compound & symmetry & case & functional & remark & principal value of A(¹⁹F) with the smallest magnitude [MHz] & ¹⁹F principal hyperfine coupling constant (intermediate in magnitude) [MHz] & largest-magnitude principal value of the ¹⁹F hyperfine tensor [MHz] & core-polarization contribution to the isotropic ¹⁹F hyperfine constant [MHz] \\
\hline
HfSiO$_{4}$ & I4$_{1}$/amd & F-Si pair (F$_{\mathrm{O}}$–Si$_{\mathrm{Hf}}$), charge 0, spin 1/2, about C1 symmetry, nucleus: F with 1 Si at 1.62 Å and 1 Hf at 2.43 Å, part of the defect, 2.78 Å from the atom with the most spin & HSE & in a test radical the isotropic part was over 25% off the all-electron value & 222 & 224 & 284 & -7.83 \\
beta-Ga$_{2}$O$_{3}$ & C2/m & F-vacancy pair (F$_{\mathrm{O}}$–Vac$_{\mathrm{Ga}}$), charge 0, spin 1, on the Ga site with 4 O at a mean 1.84 Å and the O site with 3 Ga at a mean 1.91 Å, about C1 symmetry, nucleus: F with 2 Ga at 1.95 to 1.97 Å, part of the defect, 7.39 Å from the atom with the most spin & HSE & in a test radical the isotropic part was over 25% off the all-electron value & -1.06 & -1.56 & 2.36 & -0.39 \\